{"formula": "BeHg2Se2Te", "sg": "Imm2, #44", "xc": "DFT (PBEsol)", "remark": "doubtful: the gap is so narrow that the bands may be crossed or inverted", "computed minimum direct band gap [eV]": 0.036}
{"formula": "MgSO4", "sg": "I-4", "case": "+1% uniaxial strain along [001]", "xc": "HSE06 hybrid DFT", "computed minimum direct band gap [eV]": 7.403, "E_strained − E_unstrained [meV per atom]": -0.121, "longitudinal stress in uniaxial tension (+) or compression (−) [GPa]": 0.238}
{"formula": "RbHgScF6", "sg": "P312", "case": "+2.4% uniaxial strain along [11-20]", "xc": "HSE06 hybrid DFT", "computed minimum direct band gap [eV]": 5.391}
{"formula": "akimotoite (MgSiO3)", "sg": "R-3, #148", "case": "+1.5% [1-100] uniaxial strain, lateral dimensions fixed", "xc": "TASK", "computed minimum direct band gap [eV]": 8.641, "measured": "unstrained MgSiO3 (enstatite, Pbca): band gap = 8.8 eV (300 K, normal-incidence specular reflectance)"}
{"formula": "Ba3Lu2O6", "sg": "I4/mmm, #139", "xc": "SCAN+rVV10", "computed minimum direct band gap [eV]": 2.806}
{"formula": "LiAgSe", "sg": "F-43m, #216", "xc": "HSEsol", "computed minimum direct band gap [eV]": 1.132}
{"formula": "Cd4S3Te", "sg": "Cm, #8", "xc": "rSCAN", "computed minimum direct band gap [eV]": 0.796}
{"formula": "chalcopyrite BeSiN2", "sg": "I-42d, #122", "xc": "r²SCANh", "computed minimum direct band gap [eV]": 4.931}
{"formula": "TlCdRhCl6", "sg": "P312, #149", "case": "ε_biax = +0.5% in the (10-10) plane", "xc": "HSE06 hybrid DFT", "computed minimum direct band gap [eV]": 3.419, "E_strained − E_unstrained [meV per atom]": 0.130, "mean biaxial stress (tension positive) [GPa]": 0.130}
{"formula": "TiGeO4", "sg": "I-4m2, #119", "case": "ε_biax = -2.4% in the (110) plane", "xc": "HISS", "computed minimum direct band gap [eV]": 5.152, "E_strained − E_unstrained [meV per atom]": 12.20, "mean biaxial stress (tension positive) [GPa]": -7.704}
{"formula": "Al6As5Sb", "sg": "P-4m2", "xc": "HSE06 hybrid DFT", "computed minimum direct band gap [eV]": 1.730}
{"formula": "Cd3Hg3Se2Te4", "sg": "Cm, #8", "case": "uniaxially strained by +2.4% along [010]", "xc": "r²SCAN+rVV10", "computed minimum direct band gap [eV]": 0.242}